Computed values

crystal & symmetry & theory & remark & electron band mass [m_e] \\
\hline
Ga5P4As & Imm2 & PBEsol & doubtful & 0.34 \\
YInAl$_2$N$_4$ & I$\bar{4}$, no. 82 & PBEsol & - & 0.25 \\
La2SSe2 & Immm & PBEsol & - & 0.65 \\
Ga$_4$Al$_2$P$_3$As$_3$ & P$\bar{4}$m2, no. 115 & PBEsol+D3(BJ) & - & 0.30 \\
Pb$_5$CdSe$_3$Te$_3$ & P3m1, no. 156 & PBEsol & - & 0.17 \\
LiCaCl$_3$ & R3c, no. 161 & r2SCAN & doubtful & 1.66 \\
YSc$_3$GaN$_5$ & R3m, no. 160 & PBEsol & doubtful: the gap is so narrow that the bands may be inverted & 0.29 \\
Bi4S5Te & C2/m & HSE03 & - & 0.20 \\
TaVPt$_2$Al$_2$ & P$\bar{4}$m2, no. 115 & r2SCAN & doubtful: the gap is so narrow that the bands may be inverted & 0.20 \\
BaTiP$_2$O$_8$ & P$\bar{3}$m1, no. 164 & BEEF-vdW & doubtful & 1.34 \\
CsAlSbH & R3m, no. 160 & AK13 & - & 0.20 \\
SrNi$_2$F$_6$ & P$\bar{3}$1m, no. 162 & r2SCAN+rVV10 & doubtful & 6.54 \\
Y$_2$Sc$_3$AgSe$_8$ & R3m, no. 160 & PBEsol & - & 0.58 \\
InSb$_3$STe$_3$Se$_2$ & Cm, no. 8 & r2SCAN+D3(BJ) & - & 0.22 \\
K$_3$InCl$_6$ & R$\bar{3}$, no. 148 & BLYP & - & 0.81 \\
Sr2BiSbO6 & R-3 & r2SCAN & - & 0.47 \\